Compound  Case  Theory  Remark  F_net on the projectile [eV/Å]  Internuclear distance between the projectile and the closest Si atom [Å]  Depth z of the projectile (z = 0 at the topmost host atom, z > 0 below) [Å]  Projectile kinetic energy E_k [eV]
F-modified Si(100) (13.5 F nm⁻² added to the bare p(2×2) buckled-dimer reconstruction)  one impact of a neutral 25 eV Cl atom, 0° incidence, aim 0.1 Å from the highest Si atom, line of flight 1.30 Å from F at +0.8 Å and 1.50 Å from F at +0.6 Å relative to the top, T_slab = 0 K, at the peak of the force on the projectile  r2SCAN molecular dynamics  one trajectory, not a mean  46.9  1.50  -1.41  4.98